r2SCAN+rVV10 gives a free-standing (101) film of 5 cation layers cut from tetragonal (P42/nmc) HfO2 (indexed on a 3.6 × 3.6 × 5.2 Å cell, with 3 NH3 taken up on each face per 45 Å² cell) (remark: not checked against measurements; it may have no barrier to the lower form; sensitive to the arrangement of H; only metastable) an unsigned vacuum potential jump ΔV$_{vac}$ between opposite faces of 0.00 eV and an ionisation potential shift relative to the clean slab (measured from the bulk valence band maximum, averaged over the two faces) of -2.46 eV.

r2SCAN+rVV10 gives a slab model of the orthorhombic Pca21 ZrO$_{2}$ (100) surface (free-standing, 6 cation layers) (top and bottom surfaces each with 2 adsorbed H$_{2}$O per 26 Å² cell, polar direction c) (remark: not checked against measurements; sensitive to the arrangement of H) an unsigned vacuum potential jump ΔV$_{vac}$ between opposite faces of 0.00 eV and an ionisation potential shift relative to the clean slab (measured from the bulk valence band maximum, averaged over the two faces) of -1.49 eV.

PBEsol on r2SCAN+rVV10 geometries gives a free-standing (101) slab of tetragonal (P42/nmc) Hf$_{0.5}$Zr$_{0.5}$O$_{2}$ with 5 cation layers (indexed with a = 3.6 Å, b = 3.6 Å, c = 5.2 Å, alternating Hf/Zr layers, coverage of 4 H$_{2}$O per 45 Å² surface cell on each side) (remark: not checked against measurements; it may have no barrier to the lower form; sensitive to the arrangement of H; only metastable) an unsigned vacuum potential jump ΔV$_{vac}$ between opposite faces of 0.02 eV.